Calculated properties

[ωB97M-V//ωB97X-D3(BJ)] bond cleavage in gaseous InCl2(NH2)⁻ yielding InCl(NH2)⁻ and a neutral Cl atom (remark: not checked against measurements): energy change on dissociation at 0 K = 3.07 eV
[ωB97M-V//ωB97X-D3(BJ)] the gas-phase dissociation Ti(NCO)(OMe)3⁺ → Ti(OMe)3 + NCO⁺ (remark: not checked against measurements): energy change on dissociation at 0 K = 6.53 eV
[ωB97M-V//ωB97X-D3(BJ)] gas-phase dissociation PHEt⁺ (rearranged) → PH + C2H5⁺ (remark: not checked against measurements): energy change on dissociation at 0 K = 2.98 eV
[ωB97M-V//ωB97X-D3(BJ)] gas-phase bond cleavage in AuCl(N2)⁺ yielding neutral Cl and a rearranged isomer of Au(N2)⁺ (remark: not checked against measurements): energy change on dissociation at 0 K = 1.89 eV
[ωB97M-V//ωB97X-D3(BJ)] reaction TiI⁻(g) → Ti(g) + I⁻(g) (remark: not checked against measurements; a ground state's spin is unsure): energy change on dissociation at 0 K = 1.23 eV
[ωB97M-V//ωB97X-D3(BJ)] gas-phase dissociation Si(CH2SiMe3)(OMe)3⁺ (in loosely held pieces) → Si(CH2SiMe3)(OMe)2 + OCH3⁺ (rearranged) (remark: not checked against measurements): energy change on dissociation at 0 K = 4.17 eV
[ωB97M-V//ωB97X-D3(BJ)] gas-phase dissociation Ta(NtBu)Br3⁻ → Ta(NtBu)Br2⁻ + Br (remark: not checked against measurements; a ground state's spin is unsure; spin-contaminated): energy change on dissociation at 0 K = 4.06 eV
[ωB97M-V//ωB97X-D3(BJ)] gas-phase dissociation BMeI2⁺ (rearranged) → BI2⁺ + CH3 (remark: not checked against measurements): energy change on dissociation at 0 K = 2.13 eV
[ωB97M-V//ωB97X-D3(BJ)] the gas-phase dissociation CoMe(CO)4⁻ (rearranged) → CoMe(CO)3⁻ + CO (remark: not checked against measurements; the double hybrid and the other functionals disagree): energy change on dissociation at 0 K = 0.56 eV
[ωB97M-V//ωB97X-D3(BJ)] gas-phase H-loss channel [SnH(NH2)2]⁺ → [Sn(NH2)2]⁺ + H (remark: not checked against measurements): energy change on dissociation at 0 K = 2.93 eV
[ωB97M-V//ωB97X-D3(BJ)] gas-phase dissociation BF3(NCMe)⁺ (in loosely held pieces) → BF2(NCMe)⁺ + F, NCMe: acetonitrile (remark: not checked against measurements): energy change on dissociation at 0 K = 0.34 eV
[ωB97M-V//ωB97X-D3(BJ)] gas-phase dissociation FeCpCl(CO)⁺ → FeCp(CO) + Cl⁺ (remark: not checked against measurements): energy change on dissociation at 0 K = 8.83 eV
[ωB97M-V//ωB97X-D3(BJ)] the gas-phase dissociation NHCl⁺ → NCl⁺ + H (remark: not checked against measurements; a ground state's spin is unsure): energy change on dissociation at 0 K = 3.68 eV
[ωB97M-V//ωB97X-D3(BJ)] gas-phase dissociation SnMe3(NHMe)⁻ → SnMe3⁻ + NHMe (remark: not checked against measurements; the ion is at best metastable): energy change on dissociation at 0 K = 0.82 eV
[ωB97M-V//ωB97X-D3(BJ)] gas-phase dissociation SnCpCl3⁺ → SnCpCl2 + Cl⁺ (remark: not checked against measurements): energy change on dissociation at 0 K = 8.12 eV
[ωB97M-V//ωB97X-D3(BJ)] unimolecular decomposition of the isolated W(CO)4 cation to W(CO)3 + CO⁺ (remark: not checked against measurements; far from the other functionals): energy change on dissociation at 0 K = 8.19 eV
[ωB97M-V//ωB97X-D3(BJ)] gas-phase dissociation CF3C≡CF⁺ → CF3CC⁺ (rearranged) + F, parent molecule: tetrafluoropropyne (remark: not checked against measurements): energy change on dissociation at 0 K = 4.11 eV
[ωB97M-V//ωB97X-D3(BJ)] gas-phase dissociation HCOOMe⁺ → O2CH⁺ (rearranged) + CH3, parent molecule: methyl formate (remark: not checked against measurements): energy change on dissociation at 0 K = 0.66 eV
[ωB97M-V//ωB97X-D3(BJ)] the gas-phase dissociation Ti(vinyl)Cl3⁺ (rearranged) → Ti(vinyl)Cl2 + Cl⁺ (remark: not checked against measurements; unsure, as CCSD(T) disagrees): energy change on dissociation at 0 K = 8.02 eV
[ωB97M-V//ωB97X-D3(BJ)] the gas-phase dissociation Se(CF3)Cl⁻ → SeCl⁻ + CF3 (remark: not checked against measurements): energy change on dissociation at 0 K = 2.22 eV
[ωB97M-V//ωB97X-D3(BJ)] gas-phase elimination of the OH⁻ anion from H3PO4⁻ to leave PO(OH)2, parent molecule: phosphoric acid (remark: not checked against measurements; the ion is at best metastable): energy change on dissociation at 0 K = 3.33 eV
[ωB97M-V//ωB97X-D3(BJ)] the gas-phase dissociation IrOF4⁻ → IrOF3 + F⁻ (remark: not checked against measurements): energy change on dissociation at 0 K = 3.81 eV
[ωB97M-V//ωB97X-D3(BJ)] WCl5⁻ + NCO dissociation channel of gas-phase WCl5(NCO)⁻ (remark: not checked against measurements; far from the other functionals): energy change on dissociation at 0 K = 3.15 eV
[ωB97M-V//ωB97X-D3(BJ)] gas-phase H-loss channel [Ge2H6]⁺ → [GeH2(GeH3)]⁺ + H (remark: not checked against measurements): energy change on dissociation at 0 K = 1.58 eV
[ωB97M-V//ωB97X-D3(BJ)] gas-phase dissociation SnCl3(StBu)⁻ → SnCl3 + StBu⁻ (remark: not checked against measurements): energy change on dissociation at 0 K = 2.84 eV
[ωB97M-V//ωB97X-D3(BJ)] gas-phase dissociation Ga(NEt2)3⁺ → Ga(NEt2)2 + NEt2⁺ (rearranged) (remark: not checked against measurements): energy change on dissociation at 0 K = 1.37 eV
[ωB97M-V//ωB97X-D3(BJ)] the gas-phase dissociation VOCl3⁺ → VOCl2 + Cl⁺ (remark: not checked against measurements; unsure, as CCSD(T) disagrees): energy change on dissociation at 0 K = 4.46 eV
[ωB97M-V//ωB97X-D3(BJ)] gas-phase dissociation BMe(NH2)⁺ → B(NH2) + CH3⁺ (remark: not checked against measurements): energy change on dissociation at 0 K = 6.66 eV
[ωB97M-V//ωB97X-D3(BJ)] gas-phase dissociation ZnH(NEtMe)⁻ → ZnH + NEtMe⁻ (remark: not checked against measurements; the ion is at best metastable): energy change on dissociation at 0 K = 2.10 eV
[ωB97M-V//ωB97X-D3(BJ)] the gas-phase dissociation SCl2⁺ → SCl + Cl⁺ (remark: not checked against measurements): energy change on dissociation at 0 K = 6.18 eV
[ωB97M-V//ωB97X-D3(BJ)] loss of Cl⁻ from gaseous GaCl3(C2H4)⁻ to give GaCl2(C2H4) (remark: not checked against measurements): energy change on dissociation at 0 K = 2.59 eV
[ωB97M-V//ωB97X-D3(BJ)] reaction Nb(SiH3)F4⁺(g, rearranged) → Nb(SiH3)F3(g) + F⁺(g) (remark: not checked against measurements): energy change on dissociation at 0 K = 14.85 eV